First-principles data

Cs4HgCdTe2 (space group R-3m, rhombohedral), neutral V(Te), in-plane biaxial strain of -2%, (0001) orientation (pseudocubic {111}), 32-atom simulation cell
functional: HSE06
calculated widest gap near the Fermi level: 1.651 eV
calculated gap between filled and empty levels: 0.394 eV